Calculated properties

PBEsol run on alpha-cristobalite SiO2 (101) surface carrying 4.9 × 10¹⁴ single silanols/cm², band of the O-H stretch of hydrogen-bonded OH bonded to Si (2 modes per cell) at the reacting site after the step O-MoCl4* + N2H4 → O-MoCl3(NHNH2)* + HCl (earlier: MoCl5 binds at O-H and loses Cl as HCl), cell area 1.6 nm² (remark: the product may have lower forms) finished: mean length of the bonds involved in the stretch = 0.990 angstrom